DFT results

Q: What does DFT (r2SCAN) give for tetragonal francium silver mercury sulfide FrAgHgS2 (space group No. 119) (remark: without LO-TO splitting)?
A: The highest zone-center phonon frequency is 239 cm⁻¹.

Q: What does DFT (r2SCAN) give for trigonal magnesium zinc selenide MgZn3Se4 (space group No. 156) (remark: without LO-TO splitting)?
A: The highest zone-center phonon frequency is 321 cm⁻¹.

Q: What does PET-OMat-S (machine-learned potential) give for Co3Al2Ge2 (space group Immm) (remark: without LO-TO splitting)?
A: The highest zone-center phonon frequency is 371 cm⁻¹.

Task: estimate the optPBE-vdW result for cubic Ti-Ru-Ni-Al compound TiRuNiAl (space group No. 216) (remark: without LO-TO splitting).
Answer: highest zone-center phonon frequency 308 cm⁻¹

Task: estimate the PET-OMat-S (machine-learned potential) result for orthorhombic BrCl3Cs2I2Pb2 (space group No. 38) (+1.8% shear strain between [100] and [001]) (remark: without LO-TO splitting).
Answer: highest zone-center phonon frequency 205 cm⁻¹

Task: estimate the DFT-PBEsol result for monoclinic rhodium copper telluride RhCuTe4 (space group No. 10) (remark: without LO-TO splitting).
Answer: highest zone-center phonon frequency 213 cm⁻¹

Task: estimate the DFT (r2SCAN) result for rhombohedral Ta-Mo compound Ta4Mo (space group No. 166) (remark: without LO-TO splitting).
Answer: highest zone-center phonon frequency 210 cm⁻¹

Task: estimate the DFT-PBEsol result for trigonal SSn6Te5 (space group No. 164) (remark: without LO-TO splitting).
Answer: highest zone-center phonon frequency 183 cm⁻¹

Task: estimate the hybrid DFT (HSE06) result for β-BeO (+2% uniaxial strain along [110], other dimensions held) (remark: without LO-TO splitting).
Answer: highest zone-center phonon frequency 989 cm⁻¹
Measurements on unstrained BeO (bromellite, P63mc) find a highest zone-centre phonon of 1097 cm⁻¹ (Raman).

Q: What does DFT-PBEsol give for Sr2ScO3Cl (space group P4/nmm) (remark: without LO-TO splitting)?
A: The highest zone-center phonon frequency is 650 cm⁻¹.

Q: What does MACE-MPA-0 (machine-learned potential) give for tetragonal W-Pt-Cu compound WPtCu (space group No. 129) (+2% biaxial strain in the (110) plane, other dimensions held) (remark: without LO-TO splitting)?
A: The highest zone-center phonon frequency is 180 cm⁻¹.

Task: estimate the DFT-PBEsol result for monoclinic cadmium zinc tungsten oxide CdZn3W4O16 (space group No. 3) (+2% biaxial strain in the (100) plane, other dimensions held) (remark: without LO-TO splitting).
Answer: highest zone-center phonon frequency 863 cm⁻¹